{"formula": "Si(111), with one H on each top Si atom", "case": "etch step (*Si)Si(OH)3 + H2O(g) → *SiH + Si(OH)4(g) (H2O breaking the last Si-Si back bond), 1.15 nm² cell", "xc": "RPBE//r2SCAN+rVV10", "remark": "not checked against measurements; the reference surface relaxed to a lower form", "energy of adsorption before the reaction step (negative if bound) [eV]": -0.19, "energy of reaction between the separated reactants and the separated products [eV]": -1.04, "reaction energy with products still adsorbed, relative to the separated reactants [eV]": -0.89, "E_des(product) [eV]": -0.15}
{"formula": "α-cristobalite SiO₂(101) terminated by 4.9 non-geminal single silanol groups per nm²", "case": "reaction O-H* + YCp3 → O-Y(C5H5)2* + CpH (first ligand exchange), 1.63 nm² supercell", "xc": "rev-vdW-DF2//r2SCAN+rVV10", "remark": "not checked against measurements", "energy of adsorption before reaction, with negative values for bound states [eV]": -1.29, "E(separated products) − E(separated reactants) [eV]": -0.68, "best-site reaction energy including product desorption, from separated reactants to separated products (best of the sites found) [eV]": -1.03, "energy change from separated reactants to products still adsorbed on the surface [eV]": -1.34, "energy required to desorb the gaseous product [eV]": 0.66}